Formula  Symmetry  System  Method  Remark  Lowest optical-branch frequency at the BZ center (negative for an imaginary mode) [cm⁻¹]
Ta3AgAu2Zn6  Cmmm  -  PBEsol  -  39.26
PtPdAuGa  P4mm  -  HSE06  -  70.02
Li2PdSe2  Cmc2_1  -  PBEsol  -  20.39
Cr4Mg2CAs  P-3m1  -  PET-OMat-S (machine-learned potential)  -  59.04
Eu2CuH6  P-3m1  -  PBEsol  -  112.6
ZnFe3S4  P-43m  -  PBEsol  not the ground state; doubtful  103.3
Hf3Ta2NbN6  P3m1  -  SevenNet-l3i5 (machine-learned potential)  -  54.65
Be2Zn5S4Se3  R3m  -  PET-MAD-S 1.6 (machine-learned potential)  -  36.54
YCuTe2  P-3m1  -  AM05+U  -  55.75
Si4Ge3Sn  Pmm2  +3% equibiaxial strain in (010)  GFN1-xTB (tight binding)  -  50.52
Sr5PbSe6  P-31m  -  GAM  -  31.66
LiAg2TaSe4  P-42m  -  r2SCAN  -  44.53
Hf3Zr2In3  Immm  -  MACE-MPA-0 (machine-learned potential)  -  70.06
Mg2ScN  R-3m  -  BEEF-vdW  -  63.40
Ir8Si  I4/mmm  -  PBEsol  -  85.60
NpPt2Ge2  I4/mmm  -  MACE-MPA-0 (machine-learned potential)  not the ground state  48.43
Zr3NbO8  Pmm2  -  MACE-MPA-0 (machine-learned potential)  -  52.69
B4NP2As  Pmm2  -  GFN1-xTB (tight binding)  doubtful: it relaxed to a cell whose proportions differ from the given one's by over 8%  -349.7
ZnSiSbAs  I2_12_12_1  -  PET-MAD-S 1.6 (machine-learned potential)  -  70.71
Fe3Sn  Pm-3n  -  PET-OMat-S (machine-learned potential)  -  50.09
CoPtFe5  R3m  -  MACE-MPA-0 (machine-learned potential)  -  31.85
Pd2CuSn  P4/mmm  -  r2SCAN  -  93.49
Ta2Mo5  R-3m  -  PBEsol  -  146.3
Mg2CdS2Te  P3m1  -  SevenNet-0 (machine-learned potential)  -  52.35